First-principles data

We ran r2SCAN with spin–orbit coupling on holes in Ba2BiSbO6 (space group C2/m) and found that its thermopower S with 1e+18 carriers/cm³ at 600 K is 691 μV/K, its thermopower S with 1e+19 carriers/cm³ at 600 K is 493 μV/K, its thermopower S with 1e+20 carriers/cm³ at 600 K is 297 μV/K and its thermopower S with 1e+21 carriers/cm³ at 600 K is 115 μV/K.
When holes in Mg4GeSi (space group P4/mmm) is calculated with r2SCAN with spin–orbit coupling (remark: The undoped crystal's own electrons and holes change the coefficient by 10 μV/K or more up to 10¹⁹ per cm³ at 600 K and up to 10²⁰ at 900 K, and the second set's often at heavier doping and lower temperature too. Those values hang on the gap, and on giving electrons and holes the same relaxation time. r2SCAN usually makes a gap too narrow. HSE06 gives these bands a gap of 0.39 eV), the thermopower S with 1e+18 carriers/cm³ at 600 K is 93 μV/K, the thermopower S with 1e+19 carriers/cm³ at 600 K is 385 μV/K, the thermopower S with 1e+20 carriers/cm³ at 600 K is 249 μV/K and the thermopower S with 1e+21 carriers/cm³ at 600 K is 89 μV/K.